Simulation summary

At the HSE06+D3(BJ) level, trigonal ZrPt<sub>2</sub>S<sub>5</sub>Se [No. 156] shows a formation energy from the elements of -0.92 eV/atom.